Calculated properties

r2SCAN+U+rVV10 predicts that monoclinic Mg2CuCl6 (space group C2/m) has a magnetic moment per atom of 0.00 μ_B/atom.